First-principles data

Formula & Symmetry & System & Functional & Energy measured from that of the Amm2 ordering with an unlike-pair fraction of 0% [meV per atom] \\
\hline
Ti6TeS & Amm2 & Amm2 order with 67% unlike pairs & r2SCAN+rVV10 & 7.220 \\